Simulation summary

hexagonal Laves phase WBe2, neutral beryllium-on-tungsten antisite, 36 atoms/cell
functional: WC
near-Fermi-level density of states (DOS, window half-width ≈ 0.4 eV): 0.273 states/eV per atom

Pt2RhSc (P4/mmm), hafnium incorporated on the scandium sublattice, substitution level 1/8
functional: r²SCAN
lattice parameter a: 3.926 Å
c-axis lattice parameter: 4.003 Å
average bond length at the dopant site (12 nearest neighbors): 2.793 Å
volume change per atom: 0.202 %